Compound & Symmetry & Theory & Average volume per atom [Å3/atom] \\
\hline
Ir₈Ru & No. 139 & DFT (r2SCAN) & 14.1 \\